Compound	Symmetry	Theory	Average Bader charge of Pt [e]	Average Bader charge of O [e]	Average Bader charge of N [e]	Average Bader charge of H [e]
monoclinic Pt(NH$_{3}$)$_{2}$(NO$_{2}$)$_{2}$	C2/m, monoclinic	r²SCAN+rVV10	0.80	-0.57	-0.32	0.46